Simulation summary

Formula; Case; Functional; Remark; Result
bare, unpassivated amorphous InGaZnO4; Cl atom (bonded to Cl, and to O of the surface) of intact adsorbed Cl2, adsorption density 0.86 nm⁻²; r2SCAN ΔSCF on r2SCAN+rVV10 geometries; "not checked against measurements; one small patch, and a learned potential made the glass; partly dissociated, with a bond stretched by over 18%; at best metastable, as a reacted form is lower; less sure, as electrons probably drifted into a level that the hole pulls down"; "Cl 2p3/2 core-level shift with respect to Cl bound to another Cl in gaseous Cl2 -1.66 eV; Cl 2p3/2 binding-energy shift due to final-state effects (relative to Cl bonded to Cl in Cl2 gas) -2.47 eV"
amorphous SiO2 with 4.1 OH per nm²; intact adsorbed BuSH, coverage 0.69 per nm²; r2SCAN on r2SCAN+rVV10 geometries; "one small patch, and a learned potential made the glass; the surface is metastable, as it has a lower form"; E_vac(with adsorbate) − E_vac(without adsorbate) -0.16 eV